Simulation summary

At the r2SCAN level, a Co-for-Rh substitution in niobium rhodium arsenide (NbRhAs2) [Pnma, #62] (1 in 8) shows a lattice constant a of 5.685 Å, a cell parameter along the b axis of 3.553 Å, a unit-cell parameter c of 12.81 Å, an average bond length at the dopant site (5 nearest neighbors) of 2.421 Å and a change in cell volume per atom of -0.802 %. According to r2SCAN, the neutral As vacancy in Al4 As1 P1 Sb2 [I-4, #82] (40-atom cell) has an average outward displacement of the defect's nearest neighbors of -0.250 Å and a largest host-atom relaxation distance of 0.387 Å. According to TM, calcium manganese iron carbide (CaMnFeC2) [Fdd2, #43] has a mean density of states in a window of roughly ±0.4 eV centred on EF of 0.540 states/eV per atom, a spin polarisation in the vicinity of the Fermi level of -29.56 % and a highest spin magnetic moment among all atomic sites of 0.835 Bohr magnetons. According to PBEsol, lithium magnesium cobalt nitride (Li2MgCoN2) [R3m, #160] (remark: not the ground state; doubtful: it relaxed to a cell whose proportions differ from the given one's by over 8%) has a theoretical electronic band gap of 0.00 eV. According to HSE06, a (100) film of ScHf2Zn9 (about 8 Å thick (on the ordered crystal's own axes), with Ga for the outermost Zn) has a vacuum work function of 4.13 eV. At the r2SCAN level, the Mg-Fe-Ga compound Mg2FeGa3 [P63/mmc, #194] (remark: doubtful; without LO-TO splitting) shows a top zone-centre optical mode of 294 cm⁻¹. According to BEEF-vdW, the Mn-Co-Pd-Ni compound MnCoPdNi [P42/mmc, #131] has a mean density of states in a window of roughly ±0.4 eV centred on EF of 1.108 states/eV per atom, a spin polarisation in the vicinity of the Fermi level of -43.03 % and a highest spin magnetic moment among all atomic sites of 3.544 Bohr magnetons. At the vdW-DF-cx+U level, a thin film exposing the (001) face of As1 La5 P4 (about 11 Å thick ({110} on the underlying cubic axes), with Sc for the outermost La) shows a vacuum work function of 4.47 eV. According to MS0, hafnium niobium nitride (HfNbN2) [P-6m2, #187] has a mean density of states in a window of roughly ±0.4 eV centred on EF of 0.286 states/eV per atom. At the HSE06 level, Cu4 Ge2 Hg1 Mn1 Te8 [Amm2, #38] shows a total magnetic moment per atom of 0.31 Bohr magnetons per atom. At the PBEsol level, zirconium monosulfide(100) [P4/nmm, #129] (12.5 Å film) shows a mean density of states in a window of roughly ±0.2 eV centred on EF of 0.539 states/eV per atom. According to HSE06, potassium iodate [R3c, #161] has a theoretical largest spacing between adjacent energy levels near the Fermi level of 4.300 eV and a theoretical HOMO-LUMO gap of 4.300 eV. When KIO3 (P1) is measured, the optical gap is 4.02 eV (single crystal, 298 K, optical absorption edge).